Calculated properties

* hexagonal intermetallic TiCuBi (P63/mmc, no. 194): SevenNet-l3i5 (machine-learned potential) (remark: doubtful: it relaxed to a cell whose proportions differ from the given one's by over 8%) formation energy per atom 0.10 eV per atom
* trigonal AlSb2AsTe5 (P3m1, no. 156): LDA formation energy per atom -0.09 eV per atom
* trigonal magnesium tin oxide MgSn5O6 (P3m1, no. 156): r²SCAN (remark: doubtful: it includes the strain energy of another functional's geometry) formation energy per atom -1.30 eV per atom
* orthorhombic MgSiN2 (Pna21): revPBE formation energy per atom -1.04 eV per atom
* HgZnTe2 (P3m1): optB88-vdW (remark: doubtful: it includes the strain energy of another functional's geometry) formation energy per atom -0.24 eV per atom
* hexagonal TaSTe (P-6m2, no. 187): rev-vdW-DF2 (remark: doubtful: it includes the strain energy of another functional's geometry) formation energy per atom -0.68 eV per atom
* Nb2CS MAX phase: rSCAN (remark: doubtful: it includes the strain energy of another functional's geometry) formation energy per atom -0.99 eV per atom
* trigonal bismuth yttrium scandium oxide Bi2YScO6 (P3m1, no. 156): SevenNet-l3i5 (machine-learned potential) formation energy per atom -2.24 eV per atom